[ωB97M-V with measured sublimation enthalpies] reaction Co(iPr-amd)2(g) + 12 Zn(C2H5)2(g) → Co(s) + 12 Zn(g) + 30 C2H4(g) + 4 HCN(g) + 15 H2(g), iPr-amd: N,N'-diisopropylacetamidinate (remark: this method missed its lab check): ΔrH(298 K) = 34.82 eV
[ωB97M-V with measured sublimation enthalpies] reaction Ir(acac)3(g) + 18 HCOOH(g) → Ir(s) + 33 CO(g) + 39/2 H2(g) + 9 H2O(g), acac: acetylacetonate (remark: this method missed its lab check): ΔrH(298 K) = 23.15 eV
[CCSD(T) with measured sublimation enthalpies and rev-vdW-DF2's formation energy of the solid] reaction Cu(P(CH3)3)(acac)(g) + 3 Al(CH3)3(g) → CuAl2(s) + Al(acac)(CH3)2(g) + P(CH3)3(g) + 7/3 CH3CCH(g) + 35/6 H2(g), acac: acetylacetonate: ΔrH(298 K) = 3.32 eV
[CCSD(T) with measured sublimation enthalpies] reaction 2 WOCl4(g) + 3 SiH4(g) → W(s) + WO2Cl2(g) + 3 SiCl2(g) + 6 H2(g): ΔrH(298 K) = 0.65 eV
[ωB97M-V with measured sublimation enthalpies and rev-vdW-DF2's formation energy of the solid] the reaction Co(iPr-dad)2(g) + 8 SiH2Cl2(g) → CoSi2(s) + 6 SiCl2(g) + 6 C2H2(g) + 4 HCN(g) + 14 H2(g) + 4 HCl(g), iPr-dad: 1,4-diisopropyl-1,4-diazabutadiene (remark: this method missed its lab check): ΔrH(298 K) = 30.90 eV
[ωB97M(2) with measured sublimation enthalpies and rev-vdW-DF2's formation energy of the solid] reaction Sc(Me-amd)Cp2(g) + 2 SiHCl3(g) → ScSi(s) + SiCl4(g) + 5/2 CpH(g) + 1/4 C2H2(g) + HCN(g) + 5/4 H2(g) + 1/2 N2(g) + 2 HCl(g), Me-amd: N,N'-dimethylacetamidinate (remark: the same calculation in ωB97M-V missed its lab check): ΔrH(298 K) = 6.74 eV
[CCSD(T) with measured sublimation enthalpies and rev-vdW-DF2's formation energy of the solid] reaction Ru(EtCp)2(g) + AlH3(N(CH3)3)(g) → RuAl(s) + 23/18 EtCpH(g) + 1/18 N(CH3)3(g) + 17/18 CH3NCH2(g) + 3 C2H4(g), EtCpH: 1-ethylcyclopentadiene: ΔrH(298 K) = 1.52 eV
[CCSD(T) with measured sublimation enthalpies and rev-vdW-DF2's formation energy of the solid] reaction NiCp(NO)(g) + AlI3(g) + 9/2 H2(g) → NiAl(s) + CpH(g) + NH3(g) + H2O(g) + 3 HI(g): ΔrH(298 K) = -1.60 eV